Relaxed structures from a DFT study of the reaction O-H* + AlMe3 → O-AlMe2* + CH4 (first ligand exchange) on amorphous Al2O3 with 7.2 OH per nm²

They can include metastable forms and reference structures, such as a clean host or a free molecule. Learned potentials proposed many of the starting structures, and made any amorphous part.

A slab (Al37C3H23O61), relaxed in r2SCAN+rVV10 with the first 52 atoms held:
124
Lattice="10.3634 0 0 -0.0736 10.699 0 0 0 27.5" pbc="T T F"
H 0.559 4.656 6
H 9.607 0.713 6.199
H 5.632 10.403 6.731
O 0.467 5.129 6.829
O 9.748 10.666 6.761
H 9.216 6.821 7.071
O 5.081 10.394 7.52
H 5.85 3.325 7.611
H 1.074 0.032 7.696
O 8.667 6.339 7.703
O 9.895 2.857 7.856
O 7.309 9.059 7.923
O 7.394 1.112 8.008
O 5.21 2.731 8.013
O 2.407 3.369 8.13
Al 9.449 4.684 8.081
Al 1.776 5.05 8.104
O 2.843 6.349 8.106
Al 8.641 10.293 8.097
O 1.708 0.529 8.281
Al 1.059 2.227 8.485
Al 5.694 1.061 8.626
O 7.882 4.029 8.639
O 9.609 8.793 8.656
Al 8.473 2.212 8.85
Al 5.698 9.097 8.78
Al 8.071 7.672 8.858
O 3.776 9.044 9.201
Al 3.864 3.176 9.336
O 0.419 4.942 9.326
O 9.387 0.712 9.424
Al 3.141 7.388 9.432
O 4.031 1.361 9.509
O 6.329 7.542 9.528
Al 2.936 10.63 9.5
O 5.972 10.427 9.972
Al 6.879 4.149 10.114
O 0.801 2.328 10.245
O 5.134 4.168 10.174
Al 10.305 8.272 10.16
O 1.593 7.613 10.329
O 9.011 7.104 10.36
O 7.605 2.534 10.503
O 2.728 4.054 10.619
Al 0.226 0.58 10.739
O 4.096 6.629 10.674
Al 0.954 4.024 10.781
O 1.936 10.629 10.955
O 7.274 5.504 11.122
Al 5.875 6.843 11.183
O 9.971 9.604 11.252
Al 4.009 4.947 11.604
Al 5.89 10.119 11.637
Al 8.892 5.932 11.705
O 10.067 4.557 11.96
Al 8.007 1.813 12.089
Al 1.989 7.28 12.079
O 9.726 1.309 12.209
O 6.367 8.446 12.186
O 4.389 10.549 12.472
O 6.888 0.545 12.578
O 2.465 5.649 12.558
O 5.236 5.967 12.616
O 0.281 7.441 12.684
Al 2.559 10.399 12.712
O 4.478 3.604 12.813
Al 10.097 9.145 12.903
O 2.756 8.522 13.064
O 7.606 3.102 13.196
O 2.277 1.467 13.274
O 8.623 5.936 13.512
O 0.891 10.24 13.531
Al 0.38 1.225 13.717
Al 3.492 2.549 13.804
Al 6.002 3.347 13.801
Al 9.698 4.366 13.83
Al 7.061 8.515 13.864
Al 5.324 0.234 14.03
O 8.81 8.633 13.957
Al 2.25 5.409 14.289
Al 5.134 6.151 14.319
O 0.168 2.882 14.37
O 5.054 1.916 14.491
Al 9.955 7.064 14.472
O 0.552 5.529 14.564
O 2.576 3.731 14.804
O 6.49 7.152 14.792
O 6.573 9.983 14.778
O 3.742 10.095 14.824
H 1.642 3.351 14.893
O 6.033 4.726 14.928
O 3.493 6.548 14.868
Al 2.859 8.357 14.941
O 9.429 0.816 14.979
Al 7.64 5.653 15.098
O 0.995 8.061 15.194
O 8.629 4.175 15.363
Al 9.168 2.504 15.692
H 3.552 10.442 15.717
Al 8.005 10.621 15.679
O 8.848 6.771 15.942
H 1.892 0.761 16.083
H 0.853 8.364 16.101
O 7.606 1.583 16.287
H 8.553 7.621 16.345
H 3.052 1.969 16.702
O 3.12 8.573 16.668
O 8.353 9.354 16.802
H 6.919 1.873 16.889
C 2.369 1.164 16.988
O 10.084 2.696 17.227
H 3.081 7.821 17.257
H 2.95 0.345 17.429
H 10.095 3.62 17.5
H 8.82 9.563 17.619
Al 0.962 1.726 18.285
H 0.152 9.939 18.43
C 10.337 0.151 18.987
H 9.248 0.286 18.983
H 1.936 4.002 19.084
C 1.501 3.121 19.573
H 0.167 10.642 20.029
H 0.673 3.48 20.194
H 2.264 2.758 20.269

A slab (Al37C3H23O61), relaxed in r2SCAN+rVV10 with the first 52 atoms held:
124
Lattice="10.3634 0 0 -0.0736 10.699 0 0 0 27.5" pbc="T T F"
H 0.559 4.656 6
H 9.607 0.713 6.199
H 5.632 10.403 6.731
O 0.467 5.129 6.829
O 9.748 10.666 6.761
H 9.216 6.821 7.071
O 5.081 10.394 7.52
H 5.85 3.325 7.611
H 1.074 0.032 7.696
O 8.667 6.339 7.703
O 9.895 2.857 7.856
O 7.309 9.059 7.923
O 7.394 1.112 8.008
O 5.21 2.731 8.013
O 2.407 3.369 8.13
Al 9.449 4.684 8.081
Al 1.776 5.05 8.104
O 2.843 6.349 8.106
Al 8.641 10.293 8.097
O 1.708 0.529 8.281
Al 1.059 2.227 8.485
Al 5.694 1.061 8.626
O 7.882 4.029 8.639
O 9.609 8.793 8.656
Al 8.473 2.212 8.85
Al 5.698 9.097 8.78
Al 8.071 7.672 8.858
O 3.776 9.044 9.201
Al 3.864 3.176 9.336
O 0.419 4.942 9.326
O 9.387 0.712 9.424
Al 3.141 7.388 9.432
O 4.031 1.361 9.509
O 6.329 7.542 9.528
Al 2.936 10.63 9.5
O 5.972 10.427 9.972
Al 6.879 4.149 10.114
O 0.801 2.328 10.245
O 5.134 4.168 10.174
Al 10.305 8.272 10.16
O 1.593 7.613 10.329
O 9.011 7.104 10.36
O 7.605 2.534 10.503
O 2.728 4.054 10.619
Al 0.226 0.58 10.739
O 4.096 6.629 10.674
Al 0.954 4.024 10.781
O 1.936 10.629 10.955
O 7.274 5.504 11.122
Al 5.875 6.843 11.183
O 9.971 9.604 11.252
Al 4.009 4.947 11.604
Al 5.887 10.118 11.637
Al 8.893 5.932 11.705
O 10.066 4.555 11.958
Al 8.008 1.812 12.089
Al 1.987 7.28 12.08
O 9.727 1.306 12.212
O 6.365 8.447 12.188
O 4.387 10.547 12.478
O 6.882 0.548 12.578
O 2.469 5.653 12.564
O 5.239 5.965 12.614
O 0.276 7.436 12.677
Al 2.556 10.395 12.703
O 4.48 3.601 12.812
Al 10.096 9.141 12.902
O 2.747 8.527 13.065
O 7.609 3.102 13.196
O 2.285 1.457 13.288
O 8.62 5.93 13.513
O 0.892 10.236 13.53
Al 0.381 1.219 13.722
Al 3.495 2.551 13.809
Al 6.005 3.347 13.799
Al 9.697 4.359 13.83
Al 7.063 8.515 13.865
Al 5.338 0.235 14.029
O 8.81 8.625 13.952
Al 2.252 5.423 14.3
Al 5.136 6.153 14.314
O 0.169 2.877 14.369
O 5.059 1.915 14.492
Al 9.951 7.057 14.467
O 0.549 5.52 14.561
O 2.582 3.74 14.803
O 6.488 7.155 14.798
O 6.587 9.986 14.779
H 1.65 3.36 14.899
O 6.034 4.727 14.925
O 3.504 6.567 14.866
Al 2.829 8.358 14.949
O 3.794 10.053 14.855
O 9.439 0.809 14.991
Al 7.642 5.648 15.1
O 0.979 8.047 15.186
O 8.631 4.169 15.367
Al 9.179 2.501 15.699
H 3.558 10.432 15.723
Al 8.012 10.619 15.689
O 8.846 6.768 15.942
H 1.993 0.831 16.061
H 0.932 8.151 16.149
O 7.616 1.585 16.294
H 8.549 7.619 16.341
H 3.126 2.041 16.73
O 2.848 8.513 16.708
O 8.313 9.347 16.819
H 6.936 1.879 16.9
C 2.444 1.225 16.982
O 10.106 2.685 17.229
H 3.625 8.42 17.254
H 3.021 0.406 17.43
H 10.121 3.607 17.509
H 8.859 9.532 17.592
H 0.227 9.925 18.23
Al 0.999 1.713 18.269
C 0.075 0.072 18.892
H 9.352 0.184 18.99
H 1.867 3.998 19.167
C 1.486 3.072 19.614
H 0.36 10.471 19.882
H 2.279 2.713 20.279
H 0.651 3.355 20.265

A slab (Al37C3H23O61), relaxed in r2SCAN+rVV10 with the first 52 atoms held:
124
Lattice="10.3634 0 0 -0.0736 10.699 0 0 0 27.5" pbc="T T F"
H 0.559 4.656 6
H 9.607 0.713 6.199
H 5.632 10.403 6.731
O 0.467 5.129 6.829
O 9.748 10.666 6.761
H 9.216 6.821 7.071
O 5.081 10.394 7.52
H 5.85 3.325 7.611
H 1.074 0.032 7.696
O 8.667 6.339 7.703
O 9.895 2.857 7.856
O 7.309 9.059 7.923
O 7.394 1.112 8.008
O 5.21 2.731 8.013
O 2.407 3.369 8.13
Al 9.449 4.684 8.081
Al 1.776 5.05 8.104
O 2.843 6.349 8.106
Al 8.641 10.293 8.097
O 1.708 0.529 8.281
Al 1.059 2.227 8.485
Al 5.694 1.061 8.626
O 7.882 4.029 8.639
O 9.609 8.793 8.656
Al 8.473 2.212 8.85
Al 5.698 9.097 8.78
Al 8.071 7.672 8.858
O 3.776 9.044 9.201
Al 3.864 3.176 9.336
O 0.419 4.942 9.326
O 9.387 0.712 9.424
Al 3.141 7.388 9.432
O 4.031 1.361 9.509
O 6.329 7.542 9.528
Al 2.936 10.63 9.5
O 5.972 10.427 9.972
Al 6.879 4.149 10.114
O 0.801 2.328 10.245
O 5.134 4.168 10.174
Al 10.305 8.272 10.16
O 1.593 7.613 10.329
O 9.011 7.104 10.36
O 7.605 2.534 10.503
O 2.728 4.054 10.619
Al 0.226 0.58 10.739
O 4.096 6.629 10.674
Al 0.954 4.024 10.781
O 1.936 10.629 10.955
O 7.274 5.504 11.122
Al 5.875 6.843 11.183
O 9.971 9.604 11.252
Al 4.009 4.947 11.604
Al 5.889 10.119 11.636
Al 8.892 5.932 11.704
O 10.067 4.558 11.96
Al 8.006 1.813 12.09
Al 1.989 7.28 12.078
O 9.725 1.31 12.208
O 6.366 8.447 12.187
O 4.388 10.551 12.468
O 6.883 0.547 12.58
O 2.464 5.649 12.557
O 5.236 5.968 12.617
O 0.281 7.441 12.684
Al 2.56 10.399 12.714
O 4.478 3.604 12.813
Al 10.097 9.146 12.903
O 2.757 8.521 13.062
O 7.605 3.103 13.196
O 2.275 1.468 13.274
O 8.624 5.937 13.512
O 0.891 10.241 13.53
Al 0.38 1.226 13.714
Al 3.492 2.55 13.804
Al 6.002 3.348 13.801
Al 9.699 4.368 13.83
Al 7.061 8.516 13.864
Al 5.328 0.237 14.025
O 8.811 8.634 13.959
Al 2.251 5.409 14.288
Al 5.133 6.151 14.319
O 0.169 2.884 14.369
O 5.055 1.917 14.491
Al 9.956 7.065 14.473
O 0.553 5.53 14.565
O 2.576 3.732 14.803
O 6.49 7.152 14.792
O 6.574 9.984 14.779
O 3.74 10.1 14.816
H 1.642 3.351 14.893
O 6.033 4.727 14.928
O 3.493 6.549 14.867
Al 2.861 8.359 14.939
O 9.425 0.819 14.973
Al 7.64 5.654 15.097
O 0.995 8.064 15.195
O 8.63 4.176 15.363
Al 9.168 2.505 15.691
H 3.546 10.451 15.707
Al 8.005 10.621 15.679
O 8.849 6.771 15.943
H 1.887 0.78 16.065
H 0.843 8.386 16.092
O 7.61 1.584 16.292
H 8.554 7.62 16.348
H 3.07 1.951 16.713
O 3.13 8.577 16.664
O 8.361 9.356 16.802
H 6.931 1.874 16.902
C 2.366 1.157 16.981
O 10.09 2.703 17.222
H 3.054 7.832 17.259
H 2.926 0.319 17.413
H 10.111 3.63 17.483
H 8.81 9.568 17.627
Al 0.965 1.732 18.28
H 0.139 9.947 18.452
C 10.328 0.17 18.995
H 9.24 0.31 18.983
H 1.944 4.01 19.062
C 1.517 3.13 19.56
H 0.151 10.675 20.041
H 2.29 2.771 20.248
H 0.696 3.489 20.19

A slab (Al37C3H23O61), relaxed in r2SCAN+rVV10 with the first 52 atoms held:
124
Lattice="10.3634 0 0 -0.0736 10.699 0 0 0 27.5" pbc="T T F"
H 0.559 4.656 6
H 9.607 0.713 6.198
H 5.632 10.403 6.731
O 0.467 5.129 6.828
O 9.748 10.666 6.761
H 9.216 6.821 7.071
O 5.081 10.394 7.52
H 5.85 3.325 7.611
H 1.074 0.032 7.696
O 8.667 6.339 7.703
O 9.895 2.857 7.856
O 7.309 9.059 7.923
O 7.394 1.112 8.008
O 5.21 2.731 8.013
O 2.407 3.369 8.13
Al 9.449 4.684 8.081
Al 1.776 5.05 8.104
O 2.843 6.349 8.106
Al 8.641 10.293 8.097
O 1.708 0.529 8.281
Al 1.059 2.227 8.485
Al 5.694 1.061 8.626
O 7.882 4.029 8.639
O 9.609 8.793 8.656
Al 8.473 2.212 8.85
Al 5.698 9.097 8.78
Al 8.071 7.672 8.858
O 3.776 9.044 9.201
Al 3.864 3.176 9.336
O 0.419 4.942 9.326
O 9.387 0.712 9.424
Al 3.141 7.388 9.432
O 4.031 1.361 9.509
O 6.329 7.542 9.528
Al 2.936 10.63 9.5
O 5.972 10.427 9.972
Al 6.879 4.149 10.114
O 0.801 2.328 10.245
O 5.134 4.168 10.174
Al 10.305 8.272 10.16
O 1.593 7.613 10.329
O 9.011 7.104 10.36
O 7.605 2.534 10.503
O 2.728 4.054 10.619
Al 0.226 0.58 10.739
O 4.096 6.629 10.674
Al 0.954 4.024 10.782
O 1.936 10.629 10.955
O 7.274 5.504 11.122
Al 5.875 6.843 11.183
O 9.971 9.604 11.252
Al 4.009 4.947 11.604
Al 5.891 10.118 11.642
Al 8.887 5.931 11.702
O 10.062 4.557 11.956
Al 8.012 1.817 12.09
Al 1.994 7.27 12.082
O 9.74 1.323 12.213
O 6.375 8.445 12.191
O 4.387 10.523 12.5
O 6.891 0.549 12.573
O 2.477 5.651 12.566
O 5.236 5.97 12.616
O 0.288 7.442 12.687
Al 2.547 10.405 12.695
O 4.512 3.573 12.771
Al 10.09 9.136 12.896
O 2.748 8.533 13.064
O 7.624 3.12 13.18
O 2.304 1.432 13.319
O 8.624 5.938 13.512
O 0.874 10.23 13.543
Al 0.382 1.211 13.723
Al 3.486 2.593 13.829
Al 6.009 3.328 13.787
Al 9.689 4.38 13.82
Al 7.066 8.507 13.873
Al 5.324 0.23 14.041
O 8.817 8.625 13.96
O 0.307 2.926 14.32
Al 2.274 5.348 14.307
Al 5.142 6.129 14.317
O 5.057 1.905 14.487
O 0.561 5.535 14.548
Al 9.978 7.065 14.478
H 1.238 3.246 14.663
O 2.635 3.743 14.805
O 6.49 7.144 14.803
O 6.583 9.983 14.778
O 9.379 0.934 14.94
O 6.055 4.713 14.917
O 3.503 6.564 14.865
Al 2.873 8.332 14.911
O 3.795 10.005 14.92
Al 7.652 5.64 15.096
O 1.031 8.072 15.231
O 8.661 4.151 15.34
Al 8 10.668 15.661
Al 9.121 2.518 15.883
O 8.86 6.766 15.94
H 3.803 10.313 15.851
H 0.814 8.442 16.1
O 7.545 1.582 16.328
H 8.559 7.614 16.339
O 3.216 8.341 16.736
O 8.407 9.412 16.777
H 4.007 1.188 16.98
H 6.877 1.765 16.992
H 0.749 10.351 16.988
H 3.345 7.451 17.075
O 10.112 2.483 17.274
H 9.092 9.61 17.426
H 5.295 0.048 17.452
H 0.146 3.275 17.632
C 4.284 0.403 17.694
C 1.032 9.946 17.969
H 0.492 9.001 18.142
Al 2.977 9.577 18.144
H 4.376 0.923 18.656
H 0.647 10.667 18.695
H 4.61 8.271 19.675
C 3.557 8.569 19.729
H 2.974 7.654 19.888
H 3.452 9.152 20.65

A slab (Al37C2H19O61), relaxed in r2SCAN+rVV10 with the first 52 atoms held:
119
Lattice="10.3634 0 0 -0.0736 10.699 0 0 0 27.5" pbc="T T F"
H 0.559 4.656 6
H 9.607 0.713 6.199
H 5.632 10.403 6.731
O 0.467 5.129 6.829
O 9.748 10.666 6.761
H 9.216 6.821 7.071
O 5.081 10.394 7.52
H 5.85 3.325 7.611
H 1.074 0.032 7.696
O 8.667 6.339 7.703
O 9.895 2.857 7.856
O 7.309 9.059 7.923
O 7.394 1.112 8.008
O 5.21 2.731 8.013
O 2.407 3.369 8.13
Al 9.449 4.684 8.081
Al 1.776 5.05 8.104
O 2.843 6.349 8.106
Al 8.641 10.293 8.097
O 1.708 0.529 8.281
Al 1.059 2.227 8.485
Al 5.694 1.061 8.626
O 7.882 4.029 8.639
O 9.609 8.793 8.656
Al 8.473 2.212 8.85
Al 5.698 9.097 8.78
Al 8.071 7.672 8.858
O 3.776 9.044 9.201
Al 3.864 3.176 9.336
O 0.419 4.942 9.326
O 9.387 0.712 9.424
Al 3.141 7.388 9.432
O 4.031 1.361 9.509
O 6.329 7.542 9.528
Al 2.936 10.63 9.5
O 5.972 10.427 9.972
Al 6.879 4.149 10.114
O 0.801 2.328 10.245
O 5.134 4.168 10.174
Al 10.305 8.272 10.16
O 1.593 7.613 10.329
O 9.011 7.104 10.36
O 7.605 2.534 10.503
O 2.728 4.054 10.619
Al 0.226 0.58 10.739
O 4.096 6.629 10.674
Al 0.954 4.024 10.781
O 1.936 10.629 10.955
O 7.274 5.504 11.122
Al 5.875 6.843 11.183
O 9.971 9.604 11.252
Al 4.009 4.947 11.604
Al 8.887 5.931 11.696
Al 5.937 10.135 11.666
O 10.065 4.557 11.963
Al 8.064 1.798 12.065
Al 1.974 7.266 12.081
O 9.811 1.369 12.206
O 6.35 8.415 12.178
O 7.161 0.394 12.473
O 2.47 5.65 12.571
O 5.224 5.957 12.617
O 4.427 10.525 12.579
O 0.259 7.446 12.68
Al 2.548 10.39 12.684
O 4.513 3.547 12.776
Al 10.065 9.146 12.897
O 2.734 8.53 13.061
O 7.595 3.059 13.177
O 2.317 1.412 13.337
O 8.622 5.944 13.506
O 0.872 10.222 13.546
Al 0.416 1.221 13.713
Al 3.486 2.586 13.835
Al 6.001 3.279 13.8
Al 9.712 4.385 13.823
Al 7.038 8.507 13.841
O 8.794 8.658 13.99
Al 5.124 0.12 14.241
Al 2.274 5.347 14.312
Al 5.122 6.124 14.318
O 0.327 2.933 14.35
O 5.024 1.861 14.527
Al 9.946 7.057 14.469
O 0.565 5.551 14.55
H 1.253 3.258 14.694
O 2.649 3.746 14.815
O 6.477 7.139 14.788
O 6.536 9.975 14.758
O 9.412 0.942 14.918
O 6.035 4.697 14.91
O 3.48 6.582 14.878
Al 2.816 8.316 14.911
Al 7.63 5.623 15.072
O 3.73 9.941 15.092
O 0.963 8.084 15.226
O 8.644 4.141 15.301
Al 8.012 10.659 15.552
Al 9.108 2.521 15.865
O 8.834 6.74 15.932
H 0.63 8.716 15.877
O 7.528 1.555 16.246
H 8.545 7.582 16.335
H 1.118 0.302 16.672
O 8.542 9.448 16.699
O 3.033 8.434 16.799
H 2.229 1.657 16.884
H 6.886 1.706 16.941
Al 3.498 10.185 16.898
C 2.014 0.631 17.21
O 9.936 2.672 17.349
H 2.619 7.827 17.412
H 0.293 2.091 17.59
H 8.609 9.692 17.623
H 6.015 10.062 17.583
C 5.108 10.547 17.954
H 5.365 0.923 18.061
H 1.754 0.688 18.274
H 4.957 10.179 18.976

A slab (Al37C2H19O61), relaxed in r2SCAN+rVV10 with the first 52 atoms held:
119
Lattice="10.3634 0 0 -0.0736 10.699 0 0 0 27.5" pbc="T T F"
H 0.559 4.656 6
H 9.607 0.713 6.199
H 5.632 10.403 6.731
O 0.467 5.129 6.829
O 9.748 10.666 6.761
H 9.216 6.821 7.071
O 5.081 10.394 7.52
H 5.85 3.325 7.611
H 1.074 0.032 7.696
O 8.667 6.339 7.703
O 9.895 2.857 7.856
O 7.309 9.059 7.923
O 7.394 1.112 8.008
O 5.21 2.731 8.013
O 2.407 3.369 8.13
Al 9.449 4.684 8.081
Al 1.776 5.05 8.104
O 2.843 6.349 8.106
Al 8.641 10.293 8.097
O 1.708 0.529 8.281
Al 1.059 2.227 8.485
Al 5.694 1.061 8.626
O 7.882 4.029 8.639
O 9.609 8.793 8.656
Al 8.473 2.212 8.85
Al 5.698 9.097 8.78
Al 8.071 7.672 8.858
O 3.776 9.044 9.201
Al 3.864 3.176 9.336
O 0.419 4.942 9.326
O 9.387 0.712 9.424
Al 3.141 7.388 9.432
O 4.031 1.361 9.509
O 6.329 7.542 9.528
Al 2.936 10.63 9.5
O 5.972 10.427 9.972
Al 6.879 4.149 10.114
O 0.801 2.328 10.245
O 5.134 4.168 10.174
Al 10.305 8.272 10.16
O 1.593 7.613 10.329
O 9.011 7.104 10.36
O 7.605 2.534 10.503
O 2.728 4.054 10.619
Al 0.226 0.58 10.739
O 4.096 6.629 10.674
Al 0.954 4.024 10.781
O 1.936 10.629 10.955
O 7.274 5.504 11.122
Al 5.875 6.843 11.183
O 9.971 9.604 11.252
Al 4.009 4.947 11.604
Al 8.885 5.932 11.695
Al 5.937 10.137 11.67
O 10.067 4.56 11.964
Al 8.066 1.789 12.063
Al 1.975 7.269 12.079
O 9.815 1.372 12.207
O 6.341 8.413 12.178
O 7.2 0.361 12.459
O 2.462 5.647 12.563
O 5.227 5.951 12.612
O 4.432 10.534 12.589
O 0.267 7.456 12.693
Al 2.546 10.39 12.694
O 4.503 3.552 12.781
Al 10.056 9.153 12.896
O 2.746 8.527 13.055
O 7.581 3.037 13.183
O 2.305 1.416 13.333
O 8.629 5.952 13.503
O 0.866 10.219 13.552
Al 0.409 1.219 13.718
Al 3.476 2.586 13.835
Al 5.991 3.277 13.804
Al 9.721 4.399 13.82
Al 7.033 8.521 13.836
O 8.791 8.658 13.991
Al 5.087 0.123 14.268
Al 2.275 5.343 14.301
Al 5.129 6.121 14.311
O 0.317 2.934 14.354
O 5.012 1.867 14.531
Al 9.957 7.072 14.479
O 0.57 5.558 14.561
H 1.251 3.253 14.696
O 2.633 3.742 14.817
O 6.479 7.144 14.778
O 6.511 9.981 14.763
O 9.392 0.944 14.919
O 6.041 4.699 14.908
O 3.485 6.564 14.859
Al 2.838 8.303 14.903
Al 7.632 5.637 15.061
O 3.647 9.985 15.078
O 8.648 4.157 15.291
O 0.995 8.076 15.255
Al 7.984 10.67 15.562
Al 9.092 2.527 15.844
O 8.836 6.748 15.937
H 0.687 8.75 15.876
O 7.529 1.571 16.265
H 8.541 7.59 16.339
H 0.796 10.641 16.577
O 8.453 9.454 16.722
O 3.195 8.374 16.77
Al 3.351 10.187 16.89
H 6.907 1.708 16.982
C 1.651 0.184 17.308
O 9.946 2.625 17.33
H 1.59 1.27 17.415
H 2.802 7.748 17.377
H 8.838 9.75 17.549
H 5.058 1.284 17.633
H 10.292 3.479 17.59
H 5.85 10.417 17.612
C 4.976 0.21 17.845
H 1.229 10.483 18.27
H 4.834 0.13 18.927

A slab (Al37C2H19O61), relaxed in r2SCAN+rVV10 with the first 52 atoms held:
119
Lattice="10.3634 0 0 -0.0736 10.699 0 0 0 27.5" pbc="T T F"
H 0.559 4.656 6
H 9.607 0.713 6.199
H 5.632 10.403 6.731
O 0.467 5.129 6.829
O 9.748 10.666 6.761
H 9.216 6.821 7.071
O 5.081 10.394 7.52
H 5.85 3.325 7.611
H 1.074 0.032 7.696
O 8.667 6.339 7.703
O 9.895 2.857 7.856
O 7.309 9.059 7.923
O 7.394 1.112 8.008
O 5.21 2.731 8.013
O 2.407 3.369 8.13
Al 9.449 4.684 8.081
Al 1.776 5.05 8.104
O 2.843 6.349 8.106
Al 8.641 10.293 8.097
O 1.708 0.529 8.281
Al 1.059 2.227 8.485
Al 5.694 1.061 8.626
O 7.882 4.029 8.639
O 9.609 8.793 8.656
Al 8.473 2.212 8.85
Al 5.698 9.097 8.78
Al 8.071 7.672 8.858
O 3.776 9.044 9.201
Al 3.864 3.176 9.336
O 0.419 4.942 9.326
O 9.387 0.712 9.424
Al 3.141 7.388 9.432
O 4.031 1.361 9.509
O 6.329 7.542 9.528
Al 2.936 10.63 9.5
O 5.972 10.427 9.972
Al 6.879 4.149 10.114
O 0.801 2.328 10.245
O 5.134 4.168 10.174
Al 10.305 8.272 10.16
O 1.593 7.613 10.329
O 9.011 7.104 10.36
O 7.605 2.534 10.503
O 2.728 4.054 10.619
Al 0.226 0.58 10.739
O 4.096 6.629 10.674
Al 0.954 4.024 10.781
O 1.936 10.629 10.955
O 7.274 5.504 11.122
Al 5.875 6.843 11.183
O 9.971 9.604 11.252
Al 4.009 4.947 11.604
Al 5.889 10.115 11.641
Al 8.887 5.936 11.709
O 10.059 4.553 11.952
Al 8.013 1.818 12.091
Al 1.985 7.26 12.079
O 9.742 1.317 12.216
O 6.38 8.448 12.195
O 4.385 10.524 12.504
O 6.88 0.556 12.574
O 2.483 5.65 12.578
O 5.242 5.967 12.613
O 0.284 7.44 12.689
Al 2.547 10.401 12.683
O 4.517 3.567 12.772
Al 10.09 9.131 12.896
O 2.742 8.537 13.036
O 7.624 3.114 13.187
O 2.305 1.425 13.326
O 8.619 5.937 13.512
O 0.884 10.213 13.55
Al 0.39 1.197 13.724
Al 3.485 2.595 13.829
Al 6.011 3.331 13.794
Al 9.687 4.382 13.814
Al 7.078 8.512 13.879
Al 5.341 0.239 14.029
O 8.827 8.637 13.976
O 0.301 2.915 14.334
Al 2.277 5.362 14.329
Al 5.151 6.139 14.313
O 5.053 1.905 14.503
O 0.556 5.515 14.534
Al 10.032 7.083 14.52
H 1.235 3.248 14.662
O 2.631 3.743 14.803
O 6.495 7.154 14.811
O 6.592 9.996 14.779
O 9.391 0.917 14.935
O 6.061 4.721 14.918
O 3.522 6.583 14.861
Al 2.812 8.319 14.87
O 3.831 9.961 14.923
Al 7.665 5.641 15.09
O 8.669 4.149 15.345
O 1.058 7.987 15.333
Al 8.015 10.665 15.663
Al 9.175 2.519 15.868
O 8.859 6.771 15.95
H 3.777 10.186 15.861
H 8.531 7.625 16.315
O 7.595 1.587 16.356
O 3.017 8.404 16.765
O 8.315 9.394 16.79
H 7.054 1.775 17.123
Al 1.305 7.785 17.148
H 2.059 5.262 17.19
H 3.777 7.97 17.155
O 10.153 2.47 17.271
H 9.031 9.493 17.424
H 0.301 3.228 17.555
H 0.35 5.47 17.563
C 1.344 5.903 17.718
H 0.443 10.115 18.031
C 0.553 9.091 18.406
H 1.571 5.812 18.786
H 9.986 8.791 18.899
H 1.284 9.166 19.222

A slab (Al37C2H19O61), relaxed in r2SCAN+rVV10 with the first 52 atoms held:
119
Lattice="10.3634 0 0 -0.0736 10.699 0 0 0 27.5" pbc="T T F"
H 0.559 4.656 6
H 9.607 0.713 6.198
H 5.632 10.403 6.731
O 0.467 5.129 6.828
O 9.748 10.666 6.761
H 9.216 6.821 7.071
O 5.081 10.394 7.52
H 5.85 3.325 7.611
H 1.074 0.032 7.696
O 8.667 6.339 7.703
O 9.895 2.857 7.856
O 7.309 9.059 7.923
O 7.394 1.112 8.008
O 5.21 2.731 8.013
O 2.407 3.369 8.13
Al 9.449 4.684 8.081
Al 1.776 5.05 8.104
O 2.843 6.349 8.106
Al 8.641 10.293 8.097
O 1.708 0.529 8.281
Al 1.059 2.227 8.485
Al 5.694 1.061 8.626
O 7.882 4.029 8.639
O 9.609 8.793 8.656
Al 8.473 2.212 8.85
Al 5.698 9.097 8.78
Al 8.071 7.672 8.858
O 3.776 9.044 9.201
Al 3.864 3.176 9.336
O 0.419 4.942 9.326
O 9.387 0.712 9.424
Al 3.141 7.388 9.432
O 4.031 1.361 9.509
O 6.329 7.542 9.528
Al 2.936 10.63 9.5
O 5.972 10.427 9.972
Al 6.879 4.149 10.114
O 0.801 2.328 10.245
O 5.134 4.168 10.174
Al 10.305 8.272 10.16
O 1.593 7.613 10.329
O 9.011 7.104 10.36
O 7.605 2.534 10.503
O 2.728 4.054 10.619
Al 0.226 0.58 10.739
O 4.096 6.629 10.674
Al 0.954 4.024 10.782
O 1.936 10.629 10.955
O 7.274 5.504 11.122
Al 5.875 6.843 11.183
O 9.971 9.604 11.252
Al 4.009 4.947 11.604
Al 8.887 5.931 11.696
Al 5.937 10.135 11.667
O 10.065 4.558 11.963
Al 8.065 1.797 12.064
Al 1.974 7.266 12.081
O 9.812 1.37 12.206
O 6.349 8.415 12.178
O 7.167 0.389 12.47
O 2.47 5.65 12.572
O 5.224 5.956 12.617
O 4.428 10.525 12.581
O 0.259 7.448 12.682
Al 2.548 10.39 12.684
O 4.512 3.547 12.776
Al 10.063 9.148 12.897
O 2.734 8.53 13.061
O 7.592 3.055 13.177
O 2.316 1.412 13.337
O 8.622 5.945 13.505
O 0.872 10.222 13.545
Al 0.417 1.222 13.713
Al 3.485 2.587 13.836
Al 5.999 3.279 13.801
Al 9.713 4.387 13.823
Al 7.037 8.509 13.84
O 8.793 8.661 13.991
Al 5.119 0.12 14.245
O 0.327 2.933 14.349
Al 2.274 5.347 14.313
Al 5.122 6.124 14.317
O 5.022 1.861 14.528
Al 9.947 7.058 14.469
O 0.566 5.553 14.55
H 1.252 3.258 14.696
O 2.648 3.746 14.816
O 6.477 7.14 14.787
O 6.534 9.976 14.758
O 9.413 0.941 14.918
O 6.035 4.697 14.91
O 3.48 6.581 14.877
Al 2.816 8.315 14.911
Al 7.63 5.624 15.07
O 3.724 9.943 15.094
O 0.964 8.085 15.228
O 8.644 4.142 15.299
Al 8.012 10.658 15.549
Al 9.11 2.522 15.862
O 8.834 6.74 15.931
H 0.634 8.712 15.885
O 7.53 1.555 16.246
H 8.544 7.583 16.334
H 1.108 0.289 16.666
O 8.54 9.448 16.699
O 3.038 8.429 16.799
H 2.206 1.647 16.919
H 6.889 1.706 16.942
Al 3.49 10.183 16.901
C 1.997 0.613 17.22
O 9.945 2.681 17.342
H 2.631 7.818 17.413
H 0.264 2.063 17.602
H 8.605 9.693 17.623
H 6.01 10.084 17.582
C 5.099 10.56 17.952
H 5.344 0.939 18.054
H 1.726 0.645 18.282
H 4.954 10.195 18.976
